Computed values

Al on Sn's site next to F on O's site in rutile SnO2 (P42/mnm) (charge +1, spin 1/2, about Cs symmetry, nucleus: Sn with 6 O at 2.06 to 2.07 Å, 4.62 Å from the atom with the most spin) was studied in hybrid DFT (HSE06) (remark: the isotropic part lacks core polarization), where its smallest-magnitude principal value of the ¹¹⁹Sn hyperfine tensor equals 14.3 MHz, its ¹¹⁹Sn HFC tensor principal value (second largest in magnitude) equals 14.4 MHz and its largest-magnitude principal value of the ¹¹⁹Sn hyperfine tensor equals 15.5 MHz.